Compound; Symmetry; Method; First-neighbor distance r(Li–S) [angstrom]; Shortest Li–Li bond length [angstrom]; First-neighbor distance r(Pu–S) [angstrom]
Li4 Pu3 S8; No. 166; r2SCAN meta-GGA; 2.38; 2.62; 2.69